We ran DFT (PBEsol) on CeZrNi₄ (space group F4̄3m) (+3% uniaxial strain along [111], other dimensions held) and found that its average DOS within approximately ±0.2 eV of the Fermi level is 1.536 states/eV per atom, its strain energy Es is 8.840 meV atom⁻¹ and its σ_uniaxial (tensile > 0) is 6.711 GPa.